Simulation summary

Calculations on CaCu5In [R-3m] with r2SCAN yield a shear modulus of 35.8 GPa, a Young's modulus of 95.8 GPa, a Poisson ratio of 0.34, a density of 7.25 g/cm³, a hydrostatic bulk modulus of 97.5 GPa and a universal anisotropy index of 0.22.
With r2SCAN, we obtain for MoCoP [P-62m] a colour CIELAB (L*) of 77, a colour CIELAB (a*) of 1, a colour CIELAB (b*) of 1 and a colour CIELAB (C*) of 1.